DFT-r2SCAN predicts that the B interstitial in NiGe64 in R-3m, #166 has a lattice volume expansion due to a single boron interstitial of 18.3 Å3 and a change in total cell magnetisation on addition of one boron atom of 0.89 μB. DFT-r2SCAN predicts that Fe65Si63 in Pm-3m, #221 (remark: the magnetic order is undecided) has a net magnetization of 0.04 μ_B/atom.